Calculated properties

PBEsol gives the band of the antisymmetric Si-C stretch of CH3 bonded to Si (mixed with the rock of CH3 bonded to Si; skeletal bend at Si bonded to two C, N and O; one mode per cell) at the reacting site after the step SiMe2(NMe2)2 → SiMe2(NMe2)* + NMe2* on bare monoclinic HfO2(-111) (1.3 nm² cell) (remark: the product may have lower forms) an average length of the stretching bonds of 1.857 Å. r²SCAN gives the recoil ejection of WH from the surface of initially clean W(110) surface with H at a coverage of 7.1 × 10¹⁴ cm⁻² (WH incl. shared ligands, outward surface-normal kick, 10 W-W, 2 W-H, 2 H-W surface bonds, W 1.07 Å below the top atom, 0.85 nm² cell, 0 K) (remark: this method missed its lab check on differences between elements' cohesive energies) a neutral WH removal energy at frozen geometry of 10.54 eV. HSE06 on r2SCAN geometries gives an O atom (bonded to 3 Ga; 2.96 Å from the defect) at an O vacancy (charge 0; the missing O was bonded to 3 Ga; nearest metals Ga at 1.6 Å, Ga at 1.8 Å, Ga at 2.1 Å, Ga at 3.1 Å and Ga at 3.3 Å) in Ga2O3 in the amorphous state (remark: such values missed their lab check; a learned potential made the glass) a ¹⁷O QCC (C_Q) of 6.10 MHz. r2SCAN-D4/SMD//B3LYP-D4 predicts that Si–O bond cleavage in Si(OH)2F-OSiH3 (a cluster model of SiO2) by HF in aqueous solution (2 additional explicit H₂O, etchant at 1 mol L⁻¹, associative reaction path) (remark: this method missed its lab check; the change with temperature is unreliable) has a base-10 logarithm of the per-bond Eyring rate in s⁻¹ at 80 °C and an etchant concentration of 1 mol L⁻¹ of 5.8. HISS predicts that O_i near the Al2O3/GaN(0001) interface (3.8 Å into the amorphous Al2O3 from interface 1, the Ga face, (0001), of GaN against Al2O3, bonded to 2 Al + 1 O at charge 0, bonded to 3 Al at charge -2, Fermi level at the VBM of GaN, against O2 molecules) (remark: one site in one model; not checked against measurements) has a formation energy of the 0 charge state of 0.62 eV, a formation energy of the -1 charge state of 2.38 eV and a formation energy of the -2 charge state of 3.47 eV. optB88-vdW//rev-vdW-DF2 predicts that the reaction Ru(C6H6)(tmm)* → Ru(C6H6)* + tmm* on Ru(0001) precovered with 7.5 NH per nm² (1.59 nm² cell, tmm: trimethylenemethane) (remark: the same calculation in rev-vdW-DF2 missed its lab check on clean surfaces' barriers; the layer has a lower arrangement that the search missed; the barrier may be too high, as the path starts above the reactants' lowest state; the clean surface's value is doubtful; it binds differently on the clean surface) has a ΔETS relative to the clean surface (gas-phase reference for both) of 1.06 eV. HSE06 (relaxed in HSE06) predicts that fluorine substituting for oxygen in amorphous InGaZnO4 with a low density of 4.75 g/cm³ (threefold O site in the pristine host, with Ga at 1.82 Å and In at 2.15 and 2.16 Å) (remark: a learned potential made the glass; not checked against measurements; one site in one model) has a Fermi level, counted upwards from the conduction band minimum, at which the ion takes two electrons and parts into a neutral O vacancy and a distant ion (charge +1) of 0.13 eV. LAK on r2SCAN geometries gives an In atom (bonded to 5 O; 3.82 Å from the defect) at interstitial H (charge +1; as a hydroxyl; nearest metals Zn at 2.5 Å, In at 2.6 Å, In at 2.7 Å, In at 2.9 Å and In at 3.1 Å) in amorphous ternary oxide containing indium and zinc in a mole ratio of 5 to 1 (remark: such values missed their lab check, which had only other elements; a learned potential made the glass) a nuclear quadrupole interaction constant C_Q(¹¹⁵In) of 158 MHz. r²SCAN gives a C-on-O substitution in A-La2O3 (spin magnetic moments of 1 and 2 μB in charge states +1 and 0, respectively, metastable in charge state 0) (remark: one charge is never the lowest (negative U); the host also self-traps holes; from an extrapolated curve; such barriers missed their lab check, and real ones can be far lower) a classical hole-capture energy barrier from the crossing of the configuration-coordinate curves, initial charge 0 of 1.99 eV and a hole capture barrier from Marcus theory (initial charge state 0) of 1.76 eV. r2SCAN ΔSCF on r2SCAN+rVV10 geometries predicts that a C atom (bonded to 2 H, O and C; one of 4 alike) of intact adsorbed Hf(OEt)4 on bare Mo(110) (coverage 0.65 per nm²) (remark: not checked against measurements) has a core-level C 1s binding-energy shift (relative to C bonded to 2 H, O and C in gaseous Hf(OEt)4, after adding the adsorbate-free surface's work function) of -1.09 eV, an initial-state part of the C 1s shift (relative to C bonded to 2 H, O and C in gaseous Hf(OEt)4, after adding the adsorbate-free surface's work function) of 1.23 eV and a final-state (screening) part of the C 1s shift (relative to C bonded to 2 H, O and C in gaseous Hf(OEt)4, after adding the adsorbate-free surface's work function) of -2.32 eV. r²SCAN gives an O atom (bonded to 2 Ga and 1 Zn; to 3 Ga without the defect; 3.07 Å from the defect) at interstitial H (charge +1; as a hydroxyl; nearest metals Ga at 2.2 Å, Ga at 2.4 Å, Ga at 2.6 Å, Ga at 3.1 Å and Zn at 3.3 Å) in amorphous ternary oxide containing gallium and zinc in a mole ratio of 2 to 1 (remark: not checked against measurements; a learned potential made the glass; without the cell's charged background, about 0.2 eV higher per unit of positive charge; with the core hole its sign may differ) an initial-state O 1s core-level shift (CLS) from the mean O binding energy in the defect-free film of -0.31 eV and an O 1s binding energy shift in the initial-state approximation, relative to the same atom without the defect of -0.87 eV. ωB97M-V//ωB97X-D3(BJ) gives the gas-phase oxidative addition WCp2 + HBr → WHCp2Br an Eckart transmission coefficient at 100 °C for the highest-energy transition state of the singlet path of 1.3, an Eckart transmission coefficient at 200 °C for the highest-energy transition state of the singlet path of 1.2, an Eckart transmission coefficient at 300 °C for the highest-energy transition state of the singlet path of 1.1 and an Eckart transmission coefficient at 400 °C for the highest-energy transition state of the singlet path of 1.1.